DFT results

Formula, Space group, Theory, Result
orthorhombic Y₃Fe, Cmcm, r2SCAN meta-GGA, largest spin moment within a sphere 2.45 μB
trigonal Fe₇Ni₂, P3̄m1, r2SCAN meta-GGA, width of hyperbolic range 0.00 eV; mean interband ε2 from 800 to 2500 nm 29